Computed values

## AgAlSSe (I2₁2₁2₁), point defect Mg_Al, sublattice concentration 1/8
HISS results
remark: doubtful
net spin moment of the cell: 1 μB

## Li₂OsCl₆ (R3̄), sheet, 2-layer stack
DFT-LDA results
work function: 6.43 eV

## Mg₂RhIn₃ (Pmma), point defect V_In× (8-fold site), 24-atom supercell, referenced to the pure elements
HSE results
remark: doubtful: it includes the strain energy of another functional's geometry
formation energy: 1.96 eV

## MgNb₂S₄ (Pnnm)
HISS results
calculated band gap: 1.07 eV